When the etch step (*Si)GeF3 → *SiF + GeF2(g) (GeF2 leaving; once the site has reacted with 2 F2; Ge in place of the reacting Si atom) on Si(100) 2×1 with both atoms of every dimer bearing one F (simulation cell with a 1.18 nm² cross-section parallel to the surface) is calculated with r2SCAN+rVV10, the length of the newly formed Si-F bond in the product is 1.61 Å.